DFT results

r2SCAN+rVV10 run on Ba₂P₂Se₆ (No. 148) finished: Ba 5p PDOS per atom integrated over occupied states = 6.0, band center ε_5p − E_VBM of occupied Ba states = -12.96 eV, P 3p PDOS per atom integrated over occupied states = 3.1, Se 4p PDOS per atom integrated over occupied states = 4.7, band center ε_4p − E_VBM of occupied Se states = -2.15 eV
DFT (r2SCAN) run on Ge₃MoNb₄ (No. 140) finished: Ge 4p PDOS per atom integrated over occupied states = 2.8, band center ε_4p − EF of occupied Ge states = -3.87 eV
r2SCAN+rVV10 run on C5H6LiN3O3 (P21/c) finished: H 1s PDOS per atom integrated over occupied states = 0.5, band center ε_1s − E_VBM of occupied H states = -6.82 eV
DFT (r2SCAN) run on Co₂P₂Pr (No. 139) finished: Pr 5d PDOS per atom integrated over occupied states = 2.4, band center ε_5d − EF of occupied Pr states = -3.05 eV, Co 3d PDOS per atom integrated over occupied states = 8.0, band center ε_3d − EF of occupied Co states = -2.32 eV, P 3p PDOS per atom integrated over occupied states = 3.7, band center ε_3p − EF of occupied P states = -4.63 eV
DFT (r2SCAN) run on SrLu2S4 (Pnma) finished: Lu 5d PDOS per atom integrated over occupied states = 1.9, Lu 4f PDOS per atom integrated over occupied states = 14, band center ε_4f − E_VBM of occupied Lu states = -3.83 eV, S 3p PDOS per atom integrated over occupied states = 4.9, band center ε_3p − E_VBM of occupied S states = -2.01 eV
DFT (r2SCAN) run on FeNbTi₂ (No. 123) finished: Ti 3d PDOS per atom integrated over occupied states = 2.9, band center ε_3d − EF of occupied Ti states = -1.83 eV, Nb 4d PDOS per atom integrated over occupied states = 4.5, band center ε_4d − EF of occupied Nb states = -1.74 eV, Fe 3d PDOS per atom integrated over occupied states = 6.9, band center ε_3d − EF of occupied Fe states = -1.94 eV
r2SCAN+rVV10 run on C₇H₁₀CuO₁₀ (No. 2) finished: Cu 3d PDOS per atom integrated over occupied states = 9.2, band center ε_3d − E_VBM of occupied Cu states = -1.93 eV, H 1s PDOS per atom integrated over occupied states = 0.4, band center ε_1s − E_VBM of occupied H states = -7.29 eV, C 2p PDOS per atom integrated over occupied states = 2.1, band center ε_2p − E_VBM of occupied C states = -5.56 eV
DFT (r2SCAN) run on SrBiO3 (R-3) finished: Bi 6s PDOS per atom integrated over occupied states = 1.5, band center ε_6s − EF of occupied Bi states = -9.29 eV, Bi 6p PDOS per atom integrated over occupied states = 1.2, band center ε_6p − EF of occupied Bi states = -4.82 eV, O 2p PDOS per atom integrated over occupied states = 5.1, band center ε_2p − EF of occupied O states = -3.17 eV
DFT (r2SCAN) run on Al₆Au₁₂La (No. 166) finished: La 5d PDOS per atom integrated over occupied states = 2.2, band center ε_5d − EF of occupied La states = -2.72 eV, La 4f PDOS per atom integrated over occupied states = 0.2, band center ε_4f − EF of occupied La states = -2.65 eV, Au 5d PDOS per atom integrated over occupied states = 9.6, band center ε_5d − EF of occupied Au states = -5.26 eV
DFT (r2SCAN) run on ScSiZn (No. 62) finished: Sc 3d PDOS per atom integrated over occupied states = 2.1, band center ε_3d − EF of occupied Sc states = -2.08 eV, Zn 3d PDOS per atom integrated over occupied states = 9.9, band center ε_3d − EF of occupied Zn states = -8.02 eV, Si 3p PDOS per atom integrated over occupied states = 3.7, band center ε_3p − EF of occupied Si states = -3.35 eV
r2SCAN+rVV10 run on InSnS3 (P-31m) finished: S 3p PDOS per atom integrated over occupied states = 4.5, band center ε_3p − E_VBM of occupied S states = -2.59 eV
DFT (r2SCAN) run on Au₃Ca₂ (No. 71) finished: Au 5d PDOS per atom integrated over occupied states = 9.8, band center ε_5d − EF of occupied Au states = -4.66 eV